First-principles data

Task: estimate the r²SCAN+rVV10 result for the etch step (*CH2)2(*O)SiF + H(g) → (*CH2)(*O)SiHF + *CH2• (H• breaking the Si-C back bond, from the Si side; CH2 in place of two of the site's O neighbours) on hydroxylated low-cristobalite SiO$_{2}$(101) with 4.9 non-geminal silanols per nm² (1.63 nm² cell).
Answer: zero-point energy contribution to the activation energy from the adsorbed state 0.10 eV and zero-point vibrational energy correction to the adsorption energy before reaction 0.04 eV